{"formula": "Sc4Co7Ge6", "sg": "Im-3m", "xc": "r2SCAN meta-GGA", "crystal density [g/cm³]": 7.18, "ΔE vs. competing phases [meV atom⁻¹]": -34, "cohesive energy per atom [eV per atom]": 4.80, "D(EF) [per eV per atom]": 0.30}
{"formula": "CaHfF6", "sg": "Fm-3m", "xc": "r2SCAN meta-GGA", "crystal density [g/cm³]": 3.59, "ΔE vs. competing phases [meV atom⁻¹]": 26, "cohesive energy per atom [eV per atom]": 5.85}
{"formula": "TlLaF6", "sg": "Pmn2_1", "xc": "r2SCAN meta-GGA", "crystal density [g/cm³]": 7.01, "ΔE vs. competing phases [meV atom⁻¹]": 15, "cohesive energy per atom [eV per atom]": 4.65}
{"formula": "YHfO2N", "sg": "P1", "xc": "r2SCAN meta-GGA", "crystal density [g/cm³]": 8.09, "cohesive energy per atom [eV per atom]": 7.30}
{"formula": "Th2GeO6", "sg": "C2/c", "xc": "r2SCAN meta-GGA", "crystal density [g/cm³]": 8.54, "ΔE vs. competing phases [meV atom⁻¹]": 34, "cohesive energy per atom [eV per atom]": 7.02}
{"formula": "NaAg4Mn2Cl12", "sg": "P-1", "xc": "r2SCAN+U+rVV10", "crystal density [g/cm³]": 3.73, "ΔE vs. competing phases [meV atom⁻¹]": 36}
{"formula": "Tl2HgS2", "sg": "Cmce", "xc": "rev-vdW-DF2", "crystal density [g/cm³]": 7.28, "ΔE vs. competing phases [meV atom⁻¹]": 53}
{"formula": "Na3VO4", "sg": "I-43m", "xc": "r2SCAN meta-GGA", "crystal density [g/cm³]": 3.04, "cohesive energy per atom [eV per atom]": 4.67, "experimental value": "Na3VO4 (cubic): density = 2.722 g/cm³"}
{"formula": "Ta7Re3Ni6B2", "sg": "Amm2", "xc": "DFT (PBE)", "crystal density [g/cm³]": 14.88, "ΔE vs. competing phases [meV atom⁻¹]": 29, "cohesive energy per atom [eV per atom]": 7.20, "D(EF) [per eV per atom]": 0.39}
{"formula": "NaBr2", "sg": "C2/m", "xc": "r2SCAN meta-GGA", "crystal density [g/cm³]": 3.30, "cohesive energy per atom [eV per atom]": 2.43}
{"formula": "K2ReF6", "sg": "P-3m1", "xc": "r2SCAN+rVV10", "crystal density [g/cm³]": 4.84, "cohesive energy per atom [eV per atom]": 4.49}
{"formula": "NbSeI", "sg": "F-43m", "xc": "rev-vdW-DF2", "crystal density [g/cm³]": 6.30}
{"formula": "CaNiSi", "sg": "Pnma", "xc": "r2SCAN meta-GGA", "crystal density [g/cm³]": 4.15, "cohesive energy per atom [eV per atom]": 4.31, "D(EF) [per eV per atom]": 0.58}
{"formula": "Mg13TlPb5", "sg": "P3m1", "xc": "r2SCAN meta-GGA", "crystal density [g/cm³]": 5.22, "ΔE vs. competing phases [meV atom⁻¹]": 57, "cohesive energy per atom [eV per atom]": 2.11, "D(EF) [per eV per atom]": 0.20}
{"formula": "ZrNi4Zn", "sg": "F-43m", "xc": "r2SCAN meta-GGA", "crystal density [g/cm³]": 8.60, "cohesive energy per atom [eV per atom]": 4.70, "D(EF) [per eV per atom]": 0.572}
{"formula": "NiAsP", "sg": "Pmn2_1", "xc": "DFT (PBE)", "crystal density [g/cm³]": 5.96, "ΔE vs. competing phases [meV atom⁻¹]": 19, "cohesive energy per atom [eV per atom]": 4.05, "D(EF) [per eV per atom]": 0.39}